Computed values

formula & system & method & remark & thermochemical threshold energy at 0 K [eV] \\
\hline
the gas-phase dissociative ionization e⁻ + GeH3(NMe2) → GeH3 + NMe2⁺ (rearranged) + 2 e⁻ & - & B2GP-PLYP-D3(BJ)//ωB97X-D3(BJ) & not checked against measurements & 8.80 \\
gas-phase dissociative electron attachment e⁻ + Te(OH)(OtBu) → Te(OtBu) + OH⁻ & - & ωB97M-V//ωB97X-D3(BJ) & not checked against measurements & 1.13 \\
gas-phase dissociative electron attachment e⁻ + Rh(Me-amd) → Rh⁻ + Me-amd & Me-amd: N,N'-dimethylacetamidinato & CCSD(T)//ωB97X-D3(BJ) & not checked against measurements; a ground state's spin is unsure; spin-contaminated; an atom's spin-orbit lowering may be too small & 1.90 \\
the gas-phase dissociative ionization e⁻ + Sb(NMe2)2 → Sb(NMe2) + NMe2⁺ (rearranged) + 2 e⁻ & - & ωB97M-V//ωB97X-D3(BJ) & not checked against measurements; a ground state's spin is unsure & 7.83 \\
the gas-phase dissociative ionization e⁻ + Sc(vinyl)3 → Sc(vinyl)2⁺ + C2H3 + 2 e⁻ & - & CCSD(T)//ωB97X-D3(BJ) & not checked against measurements & 9.32 \\
gas-phase dissociative electron attachment e⁻ + SiF2(NHtBu) → SiF(NHtBu)⁻ + F & - & CCSD(T)//ωB97X-D3(BJ) & not checked against measurements & 4.78 \\
gas-phase dissociative electron attachment e⁻ + Co(EtCp)(OH) → Co(OH) + EtCp⁻ & - & B2GP-PLYP-D3(BJ)//ωB97X-D3(BJ) & not checked against measurements & 1.93 \\
gas-phase dissociative ionization e⁻ + GaH(NMe2)2 → GaH(NMe2) + NMe2⁺ (rearranged) + 2 e⁻ & - & PBE0-D3(BJ)//ωB97X-D3(BJ) & not checked against measurements & 8.93 \\
gas-phase ion-pair formation e⁻ + As(NH2)(NHtBu)2 → As(NHtBu)2⁺ + NH2⁻ + e⁻ & - & ωB97M-V//ωB97X-D3(BJ) & not checked against measurements & 7.85 \\
gas-phase ion-pair formation e⁻ + Si(OMe)2(OiPr) → Si(OMe)2⁺ + OiPr⁻ + e⁻ & - & CCSD(T)//ωB97X-D3(BJ) & not checked against measurements & 9.70 \\
gas-phase dissociative electron attachment e⁻ + CrO2Et2 → CrO2Et + C2H5⁻ & - & B2GP-PLYP-D3(BJ)//ωB97X-D3(BJ) & not checked against measurements; the double hybrid and the other functionals disagree; spin-contaminated & 3.37 \\
electron-impact cracking of TaCl$_{3}$Br$_{2}$ gas to TaCl$_{2}$Br$_{2}$⁺ + Cl + 2e⁻ & - & CCSD(T)//ωB97X-D3(BJ) & not checked against measurements & 10.55 \\
the gas-phase dissociative ionization e⁻ + InMe2(iPr-amd) → InMe(iPr-amd)⁺ + CH3 + 2 e⁻ & iPr-amd: N,N'-diisopropylacetamidinato & PBE0-D3(BJ)//ωB97X-D3(BJ) & not checked against measurements & 7.95 \\
electron-induced cleavage of a free Fe(CO)$_{3}$(PH$_{3}$) molecule into neutral Fe(CO)$_{3}$, the PH$_{3}$⁺ fragment ion and 2 outgoing electrons & - & CCSD(T)//ωB97X-D3(BJ) & not checked against measurements; some of this molecule's thresholds have a large triples correction; a ground state's spin is unsure; spin-contaminated & 11.19 \\
the gas-phase dissociative electron attachment e⁻ + LaEt2(OH) → LaEt2⁻ (rearranged) + OH & - & CCSD(T)//ωB97X-D3(BJ) & not checked against measurements & 4.58 \\
gas-phase dissociative ionization e⁻ + SnCl(NMe2) → SnCl + NMe2⁺ (rearranged) + 2 e⁻ & - & ωB97M-V//ωB97X-D3(BJ) & not checked against measurements & 8.48 \\
the gas-phase dissociative ionization e⁻ + TiCl3(dmp) → TiCl3⁺ + dmp + 2 e⁻ & dmp: 3-dimethylaminopropyl & PBE0-D3(BJ)//ωB97X-D3(BJ) & not checked against measurements & 11.65 \\
gas-phase ion-pair formation e⁻ + SiCl(OMe)3 → Si(OMe)3⁺ + Cl⁻ + e⁻ & - & CCSD(T)//ωB97X-D3(BJ) & not checked against measurements & 7.68 \\
the gas-phase ion-pair formation e⁻ + Zr(SiH3)(NMe2)3 → Zr(NMe2)3⁺ + SiH3⁻ + e⁻ & - & B2GP-PLYP-D3(BJ)//ωB97X-D3(BJ) & not checked against measurements & 6.77 \\
the gas-phase dissociative ionization e⁻ + NbCl5(PMe3) → NbCl5 + PMe3⁺ + 2 e⁻ & - & PBE0-D3(BJ)//ωB97X-D3(BJ) & not checked against measurements & 8.97 \\
gas-phase dissociative ionization e⁻ + In(NMe2) → In + NMe2⁺ (rearranged) + 2 e⁻ & - & ωB97M-V//ωB97X-D3(BJ) & not checked against measurements & 8.18 \\
gas-phase dissociative electron attachment e⁻ + NbF4(OtBu) → NbF4 + OtBu⁻ & - & r²SCAN-D4//ωB97X-D3(BJ) & not checked against measurements & 2.43 \\
gas-phase dissociative ionization e⁻ + WO2H(OiPr) → WO2(OiPr)⁺ + H + 2 e⁻ & - & CCSD(T)//ωB97X-D3(BJ) & not checked against measurements; some of this molecule's thresholds have a large triples correction & 11.92 \\
gas-phase ion-pair formation e⁻ + Zr(NMe2) → Zr⁻ + NMe2⁺ (rearranged) + e⁻ & - & PBE0-D3(BJ)//ωB97X-D3(BJ) & not checked against measurements; a ground state's spin is unsure; an atom's spin-orbit lowering may be too small & 8.79 \\